First-principles data

With DFT-LDA, we obtain for In₂SeS in P4/mmm (remark: doubtful: it includes the strain energy of another functional's geometry) a formation energy referenced to the Fm3̄m phases of InSe and InS of 10.13 meV per atom.